Computed values

DFT (LDA) predicts that a neutral P-site vacancy (V_P) (site 3 of 3) in Ga₈NP₇ in R3 (32 atoms per supercell, pure elements as reference) (remark: doubtful: it includes the strain energy of another functional's geometry) has an E_f of 1.78 eV.

rev-vdW-DF2 gives Cu₂Al₅ in R3̄m an electronic DOS in a window of about ±0.4 eV centered on the Fermi energy of 0.344 states/eV per atom.

DFT-HSE06 gives a La₂PtPd(112̄0) slab in R3̄m (4.2 Å thick) an electronic DOS in a window of about ±0.2 eV centered on the Fermi energy of 0.772 states/eV per atom.

DFT-HSE06 predicts that the (11-20) surface of Hf3O in P6322 (11.0 Å film) has an electronic DOS in a window of about ±0.2 eV centered on the Fermi energy of 0.480 states/eV per atom.

HISS gives a Zr₃NO(0001) slab in R3̄ (15.6 Å thick) an electronic DOS in a window of about ±0.2 eV centered on the Fermi energy of 0.353 states/eV per atom.

DFT-PBEsol predicts that a (010) thin film of Co₂Pt₂NiAl (≈7-Å-thick layer with the outermost Al substituted by Cu, indices in the ordered crystal's lattice basis) has a total magnetic moment per atom of 0.74 μB per atom.

DFT-r2SCAN gives a (100) thin film of PtPdZn₄ (≈8-Å-thick layer with the outermost Zn substituted by Ag, indices in the ordered crystal's lattice basis) an electronic DOS in a window of about ±0.2 eV centered on the Fermi energy of 0.275 states/eV per atom.

DFT-r2SCAN predicts that a neutral Fe-site vacancy (V_Fe) (site 2 of 3) in Sc₂HfFe₉ in R3̄m (36 atoms per supercell, pure elements as reference) (remark: doubtful: it includes the strain energy of another functional's geometry) has an E_f of 1.53 eV.

DFT-PBEsol gives Co₃Pt₃Ni in R3m an electronic DOS in a window of about ±0.4 eV centered on the Fermi energy of 1.161 states/eV per atom, a degree of spin polarisation around E_F of -54.23 % and a largest single-site spin moment (m_max) of 1.936 μB.

SevenNet-0 (machine-learned potential) predicts that a Br-for-O substitution (Br_O) (3-fold site) in fergusonite GdNbO₄ (substitution level 1/16) has an energy of substitution of 4.44 eV.

DFT-PBEsol gives the (010) surface of InGa2As2Sb in Cm (10.5 Å film) an electron affinity (EA) of 4.12 eV.

HSE12s gives a neutral Se vacancy (next to 1 Sn, 1 Ti and 1 Zr) in ZrTi2SnSe8 in C2/m (36-atom cell) an electronic DOS in a window of about ±0.4 eV centered on the Fermi energy of 0.066 states/eV per atom.